{"compound": "Ga6NP4As", "space_group": "P3m1, trigonal", "method": "BEEF-vdW", "remark": "without LO-TO splitting", "highest phonon wavenumber at q = 0 (without LO–TO splitting) [cm⁻¹]": 540}
{"compound": "Pb2Cu2CoO2S2", "space_group": "I4/mmm, tetragonal", "method": "MACE-MPA-0 (machine-learned potential)", "remark": "doubtful: it relaxed to a cell whose proportions differ from the given one's by over 8%; without LO-TO splitting", "highest phonon wavenumber at q = 0 (without LO–TO splitting) [cm⁻¹]": 414}
{"compound": "Mo2RhNi8", "space_group": "C2/m, monoclinic", "method": "MACE-MPA-0 (machine-learned potential)", "remark": "without LO-TO splitting", "highest phonon wavenumber at q = 0 (without LO–TO splitting) [cm⁻¹]": 228}
{"compound": "Ba2Cu2Cd2S5", "space_group": "C2/m, monoclinic", "method": "PBEsol", "remark": "without LO-TO splitting", "highest phonon wavenumber at q = 0 (without LO–TO splitting) [cm⁻¹]": 298}
{"compound": "Co5Si6", "space_group": "Immm, orthorhombic", "method": "PBEsol", "remark": "without LO-TO splitting", "highest phonon wavenumber at q = 0 (without LO–TO splitting) [cm⁻¹]": 417}
{"compound": "Hf2CuAs4", "space_group": "P-4m2", "method": "PET-MAD-S 1.6 (machine-learned potential)", "remark": "without LO-TO splitting", "highest phonon wavenumber at q = 0 (without LO–TO splitting) [cm⁻¹]": 247}
{"compound": "HfZr4Ag", "space_group": "P4/mmm", "method": "PET-OMat-S (machine-learned potential)", "remark": "without LO-TO splitting", "highest phonon wavenumber at q = 0 (without LO–TO splitting) [cm⁻¹]": 182}
{"compound": "YAuOSe", "space_group": "Cmme", "method": "SevenNet-l3i5 (machine-learned potential)", "remark": "without LO-TO splitting", "highest phonon wavenumber at q = 0 (without LO–TO splitting) [cm⁻¹]": 465}
{"compound": "Y2Hg2In", "space_group": "P4/mbm, tetragonal", "method": "PET-OMAD-S (machine-learned potential)", "remark": "without LO-TO splitting", "highest phonon wavenumber at q = 0 (without LO–TO splitting) [cm⁻¹]": 166}
{"compound": "CoNiAs", "space_group": "P4/nmm", "method": "PBEsol", "remark": "without LO-TO splitting", "highest phonon wavenumber at q = 0 (without LO–TO splitting) [cm⁻¹]": 343}
{"compound": "ordered AlP0.25As0.75", "space_group": "Amm2, orthorhombic", "method": "PET-OMAD-S (machine-learned potential)", "remark": "without LO-TO splitting", "highest phonon wavenumber at q = 0 (without LO–TO splitting) [cm⁻¹]": 396}
{"compound": "MnAgIn2Te4", "space_group": "I-42m, tetragonal", "method": "PET-OMat-S (machine-learned potential)", "remark": "without LO-TO splitting", "highest phonon wavenumber at q = 0 (without LO–TO splitting) [cm⁻¹]": 181}
{"compound": "LaCu2Ga2", "space_group": "P4/nmm, tetragonal", "method": "r2SCAN", "remark": "without LO-TO splitting", "highest phonon wavenumber at q = 0 (without LO–TO splitting) [cm⁻¹]": 203}
{"compound": "CaBeSbH", "space_group": "P3m1, trigonal", "method": "PBEsol", "remark": "without LO-TO splitting", "highest phonon wavenumber at q = 0 (without LO–TO splitting) [cm⁻¹]": 1492}
{"compound": "Cs2PbHgCl6", "space_group": "Fm-3m, cubic", "method": "PET-MAD-S 1.6+D3(BJ) (machine-learned potential)", "remark": "without LO-TO splitting", "highest phonon wavenumber at q = 0 (without LO–TO splitting) [cm⁻¹]": 281}
{"compound": "CrCu5", "space_group": "Cmmm, orthorhombic", "method": "PET-OMat-S (machine-learned potential)", "remark": "without LO-TO splitting", "highest phonon wavenumber at q = 0 (without LO–TO splitting) [cm⁻¹]": 255}